Simulation summary

EAM (force field) gives Mg3Al4 (C2/m) (+2% biaxial strain in the (001) plane) (remark: doubtful: it relaxed to a cell whose proportions differ from the given one's by over 8%) an energy relative to the unstrained cell of 3.640 meV/atom and a mean in-plane stress, positive in tension of 1.526 GPa.